DFT results

gas-phase dissociative electron attachment e⁻ + BMeF → BF + CH3⁻
functional: B2GP-PLYP-D3(BJ)//ωB97X-D3(BJ)
remark: not checked against measurements
minimum energy thermochemically required for the reaction at 0 K: 2.21 eV

the gas-phase dissociative electron attachment e⁻ + SnMe3(tBu) → SnMe3⁻ + tBu
functional: B2GP-PLYP-D3(BJ)//ωB97X-D3(BJ)
remark: not checked against measurements
minimum energy thermochemically required for the reaction at 0 K: 1.05 eV

gas-phase dissociative ionization e⁻ + TiEtCl2 → TiCl2 + C2H5⁺ + 2 e⁻
functional: B2GP-PLYP-D3(BJ)//ωB97X-D3(BJ)
remark: not checked against measurements
minimum energy thermochemically required for the reaction at 0 K: 10.41 eV

the gas-phase dissociative ionization e⁻ + VF4 → VF3 + F⁺ + 2 e⁻
functional: B2GP-PLYP-D3(BJ)//ωB97X-D3(BJ)
remark: not checked against measurements; a structure keeps a stray imaginary mode
minimum energy thermochemically required for the reaction at 0 K: 22.01 eV

dissociative electron ionisation of an isolated SiF3O molecule giving neutral SiOF2, F⁺ and 2 outgoing electrons
functional: r²SCAN-D4//ωB97X-D3(BJ)
remark: not checked against measurements
minimum energy thermochemically required for the reaction at 0 K: 21.82 eV

electron-attachment-induced cleavage of vapor-phase RuF2(OH) into neutral RuF(OH) and the atomic fluorine anion
functional: CCSD(T)//ωB97X-D3(BJ)
remark: not checked against measurements
minimum energy thermochemically required for the reaction at 0 K: 0.14 eV

electron-impact fragmentation of MoO2F2 gas into the cation MoOF2⁺ and the atomic anion O⁻
functional: PBE0-D3(BJ)//ωB97X-D3(BJ)
remark: not checked against measurements
minimum energy thermochemically required for the reaction at 0 K: 14.35 eV

gas-phase dissociative ionization e⁻ + C2F5CH=CH2 → CH2CHCF2 + CF3⁺ + 2 e⁻, parent molecule: 3,3,4,4,4-pentafluoro-1-butene
functional: PBE0-D3(BJ)//ωB97X-D3(BJ)
minimum energy thermochemically required for the reaction at 0 K: 12.32 eV

the gas-phase dissociative electron attachment e⁻ + InMe(OtBu) → InMe⁻ + OtBu
functional: r²SCAN-D4//ωB97X-D3(BJ)
remark: not checked against measurements
minimum energy thermochemically required for the reaction at 0 K: 1.72 eV

gas-phase dissociative electron attachment e⁻ + BF3(py) → BF2(py)⁻ + F, py: pyridine
functional: r²SCAN-D4//ωB97X-D3(BJ)
remark: not checked against measurements
minimum energy thermochemically required for the reaction at 0 K: 5.31 eV

electron-impact fragmentation of AlCl(AsH3) gas into the cation Al(AsH3)⁺ and the atomic anion Cl⁻
functional: CCSD(T)//ωB97X-D3(BJ)
remark: not checked against measurements
minimum energy thermochemically required for the reaction at 0 K: 6.94 eV

gas-phase dissociative electron attachment e⁻ + MoEtCl4 → MoCl4⁻ + C2H5
functional: r²SCAN-D4//ωB97X-D3(BJ)
remark: not checked against measurements
minimum energy thermochemically required for the reaction at 0 K: -1.63 eV

the gas-phase dissociative ionization e⁻ + TaF3(NH2) → TaF2(NH2) + F⁺ + 2 e⁻
functional: B2GP-PLYP-D3(BJ)//ωB97X-D3(BJ)
remark: not checked against measurements
minimum energy thermochemically required for the reaction at 0 K: 23.12 eV

RuOBr⁺ + O + 2e⁻ channel in electron ionization of gaseous RuO2Br
functional: ωB97M-V//ωB97X-D3(BJ)
remark: not checked against measurements; unsure, as CCSD(T) disagrees; a ground state's spin is unsure
minimum energy thermochemically required for the reaction at 0 K: 13.61 eV

gas-phase dissociative electron attachment e⁻ + ZrCl2(OMe)2 → ZrCl2(OMe) + OCH3⁻
functional: r²SCAN-D4//ωB97X-D3(BJ)
remark: not checked against measurements
minimum energy thermochemically required for the reaction at 0 K: 3.35 eV

the gas-phase dissociative ionization e⁻ + Ni(CO)2(OH2) → Ni(CO)2⁺ + H2O + 2 e⁻
functional: PBE0-D3(BJ)//ωB97X-D3(BJ)
remark: not checked against measurements; the double hybrid and the other functionals disagree
minimum energy thermochemically required for the reaction at 0 K: 8.00 eV